First-principles data

w-AlN, Li(Al)–Ti(Al) center, charge 0, spin 1/2, about Cs symmetry, nucleus: N with 3 Al at 1.82 to 1.84 Å and 1 Li at 1.94 Å, 3.33 Å from the atom with the most spin, mean of 2 alike by r2SCAN on HSE06 geometries (remark: the sign means little, as η is near 1) → quadrupolar coupling constant CQ for nitrogen-14 -0.45 MHz